Computed values

| Crystal | Symmetry | Case | Theory | Electronic DOS in a window of about ±0.4 eV centered on the Fermi energy [states/eV per atom] | Spin polarisation of the electronic states near the Fermi level [%] | Total magnetization of the cell [μB] | max. atomic spin moment ms [μB] |
|---|---|---|---|---|---|---|---|
| Pt2IrMn | P4/mmm | copper incorporated on the iridium sublattice (Cu_Ir), 1-in-8 replacement | DFT-HSE06 | 0.531 | 1.32 | 0.692 | 4.325 |